Q: What does DFT-r2SCAN give for a neutral Ce vacancy in Ce2N2Se in P-3m1 (Ce-rich)?
A: The change in net magnetic moment is 0.0 μ_B.